DFT results

crystal & case & functional & remark & dissociation energy at 0 K [eV] \\
\hline
BFBr⁻(g) → BBr⁻(g) + F(g) & - & ωB97M-V//ωB97X-D3(BJ) & not checked against measurements & 7.03 \\
gas-phase dissociation SiH2(NCMe)⁺ → SiH2⁺ + MeCN & NCMe: acetonitrile & ωB97M-V//ωB97X-D3(BJ) & not checked against measurements & 3.12 \\
reaction BH(OH$_2$)⁺(g) → B(OH$_2$)⁺(g) + H(g) & - & ωB97M-V//ωB97X-D3(BJ) & not checked against measurements & 3.06 \\
the gas-phase dissociation TiCp(OMe)2⁺ → Ti(OMe)2⁺ + Cp & - & ωB97M-V//ωB97X-D3(BJ) & not checked against measurements & 3.86 \\
gas-phase dissociation ZnMe(vinyl)⁺ → ZnMe + C2H3⁺ & - & ωB97M-V//ωB97X-D3(BJ) & not checked against measurements & 3.00 \\
gas-phase dissociation SiMe4⁺ → SiMe3⁺ + CH3 & - & ωB97M-V//ωB97X-D3(BJ) & not checked against measurements & 0.75 \\
gas-phase dissociation NbO(OMe)3⁻ → NbO(OMe)2⁻ + OCH3 & - & ωB97M-V//ωB97X-D3(BJ) & not checked against measurements & 3.72 \\
fragmentation of gas-phase H$_2$NCH$_2$CH$_2$NH$_2$⁺ to NH$_2$⁺ and neutral NH$_2$CH$_2$CH$_2$ & parent molecule: ethylenediamine & ωB97M-V//ωB97X-D3(BJ) & not checked against measurements & 6.75 \\
gas-phase dissociation InH(NEt2)⁺ → In(NEt2) + H⁺ & - & ωB97M-V//ωB97X-D3(BJ) & not checked against measurements & 8.54 \\
the gas-phase dissociation CHCl⁺ → CCl⁺ + H & - & ωB97M-V//ωB97X-D3(BJ) & not checked against measurements & 3.02 \\
SnHBr$_2$⁻(g) → SnHBr⁻(g) + Br(g) & - & ωB97M-V//ωB97X-D3(BJ) & not checked against measurements & 3.68 \\
gas-phase dissociation SbCl2(NMe2)⁻ → SbCl(NMe2)⁻ + Cl & - & ωB97M-V//ωB97X-D3(BJ) & not checked against measurements & 3.39 \\
reaction NiHBr⁺(g, rearranged) → NiBr(g) + H⁺(g) & - & ωB97M-V//ωB97X-D3(BJ) & not checked against measurements & 7.55 \\
reaction CHFClI⁺(g) → CHFCl⁺(g) + I(g) & - & ωB97M-V//ωB97X-D3(BJ) & not checked against measurements & 0.49 \\
reaction CuClBr⁺(g, rearranged) → CuBr(g) + Cl⁺(g) & - & ωB97M-V//ωB97X-D3(BJ) & not checked against measurements; the double hybrid and the other functionals disagree & 5.50 \\
breakup of the free negative ion SiOFBr⁻ into SiOBr and F⁻ fragments & - & ωB97M-V//ωB97X-D3(BJ) & not checked against measurements & 4.44 \\
breakup of the free negative ion ZrCl$_2$⁻ into ZrCl and Cl⁻ fragments & - & ωB97M-V//ωB97X-D3(BJ) & not checked against measurements; a ground state's spin is unsure & 3.33 \\
the gas-phase dissociation AlMe2(OEt)⁺ → AlMe(OEt) + CH3⁺ & - & ωB97M-V//ωB97X-D3(BJ) & not checked against measurements & 4.37 \\
gas-phase dissociation V(O)H2⁺ (rearranged) → VH2⁺ (rearranged) + O & - & ωB97M-V//ωB97X-D3(BJ) & not checked against measurements; unsure, as CCSD(T) disagrees & 5.45 \\
gas-phase dissociation B(OiPr)2⁺ → B(OiPr) + OiPr⁺ (rearranged) & - & ωB97M-V//ωB97X-D3(BJ) & not checked against measurements & 3.73 \\
breakup of the free negative ion WOI$_2$⁻ into WI$_2$ and O⁻ fragments & - & ωB97M-V//ωB97X-D3(BJ) & not checked against measurements & 8.25 \\
the gas-phase dissociation ZrF4(PH3)⁺ (in loosely held pieces) → ZrF3(PH3)⁺ + F & - & ωB97M-V//ωB97X-D3(BJ) & not checked against measurements & 3.21 \\
SnF(OH)$_3$⁻(g) → Sn(OH)$_3$⁻(g) + F(g) & - & ωB97M-V//ωB97X-D3(BJ) & not checked against measurements & 3.18 \\
gas-phase dissociation TeO2(OH)⁺ (rearranged) → TeO2⁺ + OH & - & ωB97M-V//ωB97X-D3(BJ) & not checked against measurements & 3.08 \\
SiHF$_3$⁻(g) → SiHF$_2$⁻(g) + F(g) & - & ωB97M-V//ωB97X-D3(BJ) & not checked against measurements; the ion is at best metastable & 4.44 \\
the gas-phase dissociation GeMe3(acac)⁺ (in loosely held pieces) → GeMe3 + acac⁺ (rearranged) & acac: acetylacetonato & ωB97M-V//ωB97X-D3(BJ) & not checked against measurements & 4.15 \\
unimolecular decomposition W(CO)$_5$(NH$_3$)⁻ → CO + W(CO)$_4$(NH$_3$)⁻ in vacuum & - & ωB97M-V//ωB97X-D3(BJ) & not checked against measurements & 1.23 \\
the gas-phase dissociation SnCl(OH)3⁺ → Sn(OH)3 + Cl⁺ & - & ωB97M-V//ωB97X-D3(BJ) & not checked against measurements & 5.97 \\
gas-phase dissociation ZrF4(py)⁻ → ZrF3(py)⁻ (rearranged) + F & py: pyridine & ωB97M-V//ωB97X-D3(BJ) & not checked against measurements & 5.93 \\
the gas-phase dissociation InMe(NHtBu)⁻ → In(NHtBu) + CH3⁻ & - & ωB97M-V//ωB97X-D3(BJ) & not checked against measurements & 2.36 \\
reaction CCl$_2$BrI⁺(g) → CClBrI⁺(g) + Cl(g) & - & ωB97M-V//ωB97X-D3(BJ) & not checked against measurements; the ion is at best metastable & 1.05 \\
the gas-phase dissociation AsH2(NMe2)⁻ → AsH2⁻ + NMe2 & - & ωB97M-V//ωB97X-D3(BJ) & not checked against measurements; the ion is at best metastable & 0.31 \\